First-principles data

| Formula | Space group | System | Method | Frequency at which the normalised accumulated lattice thermal conductivity reaches 50% [cm^-1] | Frequency at which the normalised accumulated lattice thermal conductivity reaches 90% [cm^-1] |
|---|---|---|---|---|---|
| BiScS3 | P21/m | at 600 K | r²SCAN+rVV10 | 34 | 165 |
| NiGa(BO3)2 | No. 2 | at a temperature of 600 K | r²SCAN+U | 117 | 302 |